DFT results

(110)-oriented W with a (2×1) superstructure of O in threefold hollows (one O per two surface W atoms), HfCl4 adsorbed on a full inhibitor layer of aniline (bound by aniline → C6H6N* + ½ H2; 3.5 per nm²), 1.70 nm² supercell | rev-vdW-DF2//r2SCAN+rVV10 (remark: not checked against measurements) | molecular adsorption energy, E(surface + molecule) − E(surface) − E(molecule) -0.33 eV
clean Mo(110) surface, reaction [C6H12BO2]* + MoCl5 → Cl* + [C6H12BO2]MoCl4* at a full inhibitor layer of pinacolborane (bound by HBpin → BC6H12O2* + ½ H2; 2.6 per nm²), cell footprint 1.54 nm², gas pressure set to 10 Pa | transition-state theory on r2SCAN+rVV10 (remark: not checked against measurements; each molecule is taken to wait as the bound ion; from a constrained structure, not a true saddle; the top is only an upper limit; the top may be a constrained point on the way into the layer; with estimated vibrations) | base-10 logarithm of the reverse rate coefficient in s⁻¹ at 400 °C 0.2 | log10 of the probability of reaction per gas-surface collision at 400 °C 0.0
OH-terminated amorphous InGaZnO4 (6.9 OH nm⁻²), reaction O-H* + Ru(PhEt)(Et-chd) → O-Ru(PhEt)(Et-chd·H)* (Ru(PhEt)(Et-chd) = (1-ethyl-1,4-cyclohexadiene)(ethylbenzene)ruthenium), 1.16 nm² supercell | rev-vdW-DF2//r2SCAN+rVV10 (remark: r2SCAN+rVV10 missed its lab check on barriers; a lower path may exist; crowded by its periodic images; one patch of a glass that a learned potential made; the slab has a lower form) | ETS − EIS, with the adsorbed state as initial state (IS) 1.11 eV | transition-state energy referenced to the reactants at infinite separation 0.08 eV
amorphous Si3N4 with 4.3 F and 4.3 NH per nm², reaction F* + Hf(NEtMe)4 → NEtMe* + HfF(NEtMe)3 (Hf(NEtMe)4 = tetrakis(ethylmethylamido)hafnium), 1.16 nm² cell | r2SCAN+rVV10 (remark: this method missed its lab check on barriers; crowded by its periodic images; its edge-sharing tetrahedra may be unusually reactive; one patch of a glass that a learned potential made; the slab has a lower form) | ETS − EIS, with the adsorbed state as initial state (IS) 1.00 eV | transition-state energy referenced to the reactants at infinite separation -0.31 eV
clean Cu(111) surface, reaction Ir(MeCp)(chd) → Ir(chd)* + MeCp* (Ir(MeCp)(chd) = (1,3-cyclohexadiene)(methylcyclopentadienyl)iridium), cell footprint 0.88 nm², gas pressure set to 10 Pa | transition-state theory on r2SCAN+rVV10 (remark: this method missed its lab check on sticking probabilities) | Arrhenius activation energy of the surface reaction starting from the adsorbed state at 250 °C 0.83 eV | log10 of the forward prefactor in s⁻¹ at 250 °C, with the adsorbed state as the initial state 12.7 | log10 of the rate constant from the adsorbed state in s⁻¹ at 250 °C 4.7 | base-10 logarithm of the reverse rate coefficient in s⁻¹ at 250 °C -2.2 | log10 of the forward rate per site in s⁻¹ at 250 °C, ignoring the reverse reaction -0.4
Si(100)(2×1) saturated with one NH2/H pair per dimer (all NH2 on one side of the row), reaction Si-H* + RuO4 → Si-(RuO4·H)*, 1.18 nm² supercell | HSE06-D3(BJ)//r2SCAN+rVV10 (remark: r2SCAN+rVV10 missed its lab check on barriers; a lower path may exist; its electronic state is in doubt) | transition-state energy referenced to the reactants at infinite separation -0.49 eV
Si0.5Ge0.5(100)-(2×1), with one H on each dimer atom, reaction Ge-H* + Ru(dmbd)(CO)3 → Ge-Ru(CO)3(dmbd·H)* (Ru(dmbd)(CO)3 = tricarbonyl(2,3-dimethylbutadiene)ruthenium), 1.22 nm² cell, gas at 10 Pa | transition-state theory on rev-vdW-DF2//r2SCAN+rVV10 (remark: this method missed its lab check on sticking probabilities; one random arrangement of the alloy; the saddle may be that of another motion) | Arrhenius activation energy of the surface reaction starting from the adsorbed state at 250 °C 1.31 eV | log10 of the rate constant from the adsorbed state in s⁻¹ at 250 °C -0.2 | base-10 logarithm of the reverse rate coefficient in s⁻¹ at 250 °C 1.5 | log10 of the forward rate per site in s⁻¹ at 250 °C, ignoring the reverse reaction -10.1
bare cubic TaN(100), distorted, reaction Ru(EtCp)2 → C14H17Ru* + H* (by C-H scission, on the surface's metal atoms; Ru(EtCp)2 = bis(ethylcyclopentadienyl)ruthenium), 1.54 nm² cell, gas at 10 Pa | transition-state theory on rev-vdW-DF2//r2SCAN+rVV10 (remark: this method missed its lab check on sticking probabilities; a higher saddle may lie on the way; a structure isn't fully relaxed; its electronic state is in doubt; the ideal slab's distortion is peculiar to this cell; with estimated vibrations) | log10 of the rate constant from the adsorbed state in s⁻¹ at 250 °C 2.4
native-oxide model for ruthenium consisting of a disordered RuO2 layer on Ru(0001) with 3.8 OH per square nanometre, reaction [C4H9S]* + Ru(EtCp)2 → EtCp* + [C4H9S]Ru(EtCp) (Ru(EtCp)2 = bis(ethylcyclopentadienyl)ruthenium) at a full inhibitor layer of butanethiol (bound by BuSH + OH* → C4H9S* + H2O; 3.8 per nm²), less one molecule per cell,, 1.57 nm² supercell | r2SCAN+rVV10 (remark: not checked against measurements; from a constrained structure, not a true saddle; its electronic state is in doubt; one patch of a glass that a learned potential made; the reference layer relaxed to a lower form) | transition-state energy referenced to the reactants at infinite separation 2.07 eV
amorphous HfO2 with 6.7 OH per nm², H2O adsorbed on a full inhibitor layer of 2,2,6,6-tetramethyl-3,5-heptanedione (enol) (bound by Hthd + OH* → C11H19O2* + H2O; 1.7 per nm²), 1.19 nm² cell | r2SCAN+rVV10 (remark: this method missed its lab check on layers' densities and losses; one patch of a glass that a learned potential made) | molecular adsorption energy, E(surface + molecule) − E(surface) − E(molecule) -1.15 eV
Co native oxide surface model: wurtzite CoO(0001), 5.7 OH/nm², all bridging, full inhibitor layer of trimethoxy(propyl)silane (bound by Si(nPr)(OMe)3 + H* → SiC5H13O2* + CH4O), surface cell area 1.40 nm², 2.8 molecules nm⁻² | r2SCAN+rVV10 | average length of the Si–O bonds anchoring the molecules to the surface 1.58 Å | average length of the O–Co bonds anchoring the molecules to the surface 2.07 Å | mean Bader charge of the largest adsorbed fragment of a molecule 0.82 e | change in cell dipole moment relative to the uninhibited surface, positive with the positive end outward 0.56 e Å
bare TiN(100), reaction C4H7O2* → C4H7O* + O* at a full inhibitor layer of butanoic acid (bound by nPrCOOH → C4H7O2* + ½ H2; 5.6 per nm²), 1.78 nm² cell | transition-state theory on optB88-vdW//r2SCAN+rVV10 (remark: r2SCAN+rVV10 missed its lab check on layers' densities and losses; with estimated vibrations) | log10[k₊ (s⁻¹)] for the forward reaction at 250 °C -8.2
OH-terminated amorphous SiO2 (4.1 OH nm⁻²), reaction AlH3(NMe3) → AlH3* + NMe3 (AlH3(NMe3) = trihydrido(trimethylamine)aluminium), 1.45 nm² supercell | r2SCAN+rVV10 (remark: this method missed its lab check on barriers; one patch of a glass that a learned potential made; the saddle may be that of another motion; the slab has a lower form) | ETS − EIS, with the adsorbed state as initial state (IS) 0.93 eV | transition-state energy referenced to the reactants at infinite separation -0.24 eV
OH-terminated amorphous Al2O3 (7.2 OH nm⁻²), reaction O-H* + MoCl5 → O-MoCl4* + HCl at a full inhibitor layer of 1,2-ethanedithiol (bound by ethanedithiol + OH* → C2H5S2* + H2O; 2.7 per nm²), 1.11 nm² supercell | r2SCAN+rVV10 (remark: an unconfirmed saddle; one patch of a glass that a learned potential made; the slab has a lower form) | Bader charge of the reacting O atom at the transition state -1.29 e | Bader charge of the reacting H atom at the transition state 0.48 e | Bader charge of the reacting Mo atom at the transition state 2.19 e | Bader charge of the reacting Cl atom at the transition state -0.47 e
clean Co(0001) surface, tetraisopropoxohafnium adsorbed, 1.47 nm² supercell | r2SCAN+rVV10 | molecular adsorption energy, E(surface + molecule) − E(surface) − E(molecule) -2.63 eV
(2×2)-O/Ru(0001) with 1/4 ML of O at hcp sites, MoCl5 adsorbed, 1.01 nm² supercell | r2SCAN+rVV10 (remark: not checked against measurements) | molecular adsorption energy, E(surface + molecule) − E(surface) − E(molecule) -4.25 eV
a-MoO3 surface (4.1 OH nm⁻²) representing the native oxide of molybdenum, reaction Ru(tmm)(CO)3 → Ru(tmm)(CO)2* + CO (Ru(tmm)(CO)3 = tricarbonyl(trimethylenemethane)ruthenium) at a full inhibitor layer of bis(dimethylamino)dimethylsilane (bound by SiMe2(NMe2)2 + H* → SiC4H12N* + C2H7N; 2.0 per nm²), less one molecule per cell,, 1.46 nm² supercell | r2SCAN+rVV10 (remark: not checked against measurements; an unconfirmed saddle; one patch of a glass that a learned potential made) | transition-state energy referenced to the reactants at infinite separation 1.00 eV | ETS − EIS, with the adsorbed state as initial state (IS) 1.86 eV | increase in TS energy caused by the inhibitor, relative to the uninhibited surface, each at its best site 0.21 eV
Cu2O(100) with 5.6 μ-OH per square nanometre (modelling native copper oxide) carrying the O-MoOCl3* from O-H* + MoOCl4 → O-MoOCl3* + HCl, reaction MoOCl3* + H2 → MoHCl3(OH)*, 1.43 nm² supercell | r2SCAN+rVV10 (remark: the precursor's own reaction is doubtful) | d(H–O) of the new bond in the product 0.97 Å | d(Mo–H) of the new bond in the product 1.67 Å
bare Rh(111), reaction HfCl4 → HfCl3* + Cl* at a full inhibitor layer of (dimethylamino)trimethylsilane (bound by SiMe3(NMe2) → SiC5H14N* + ½ H2; 2.0 per nm²), 0.99 nm² cell | rev-vdW-DF2//r2SCAN+rVV10 (remark: not checked against measurements; from a constrained structure, not a true saddle; its electronic state is in doubt; r2SCAN+rVV10's magnetism here may be an artefact; the inhibitors move aside, over an unknown barrier; the top may be a constrained point on the way into the layer) | transition-state energy referenced to the reactants at infinite separation 0.09 eV | increase in TS energy caused by the inhibitor, relative to the uninhibited surface, each at its best site 2.03 eV
hydroxylated hexagonal La2O3(0001), with 10.0 OH per nm², reaction [C4H9S]* + HfCl4 → Cl* + [C4H9S]HfCl3 at a full inhibitor layer of butanethiol (bound by BuSH + OH* → C4H9S* + H2O; 5.8 per nm²), less one molecule per cell,, 1.20 nm² cell | rev-vdW-DF2//r2SCAN+rVV10 (remark: not checked against measurements; other bonds change too; the slab has a lower form; the surface has many forms, and lower ones may exist) | ΔEr for non-interacting reactants going to non-interacting products 0.24 eV